Simulation summary

Compound  Space group  System  Method  Remark  Result
low-cristobalite SiO2 (101) facet terminated by single silanols at 4.9/nm²  -  surface O atom (bonded to Si, and to Mo of the adsorbate; 0.4 Å below the adsorbate-free surface's top heavy atom) beside the adsorbed product of the step O-MoCl4* + H2S → O-MoCl3(SH)* + HCl (earlier: MoCl5 binds at O-H and loses Cl as HCl), adsorbed at an areal density of 0.61/nm²  r2SCAN ΔSCF on r2SCAN+rVV10 geometries  its lab check passed, but had no case like this; the product may have lower forms  core-level O 1s binding energy (from the vacuum level of the adsorbate-free surface, calibrated to one measured line) 538.22 eV; core-level O 1s binding-energy shift (relative to the substrate's own line) 0.25 eV; initial-state part of the O 1s shift (relative to the substrate's own line) 1.58 eV; final-state (screening) part of the O 1s shift (relative to the substrate's own line) -1.33 eV
InGaZnO4  P2/m  interstitial F next to interstitial H, with its cations ordered, net spin 1 μB at charge +1 and 0 μB at charge 0  r²SCAN  the same atoms are lower as another defect; one charge would lose its carrier to a band; such energies were too low in their lab check  vertical emission energy if radiative (electron capture at charge +1) 0.85 eV; vertical photoionization energy (hole release from charge +1) 0.95 eV